Simulation summary

Task: estimate the r2SCAN result for Mg4CuGa [#97] (at 8 gigapascals).
Answer: optical reflectivity at a wavelength of 589 nm 77.84 %, index of refraction at 589 nm 1.919, extinction coefficient at 589 nm 5.111, index of refraction at 193 nm 0.400 and extinction coefficient at 193 nm 1.771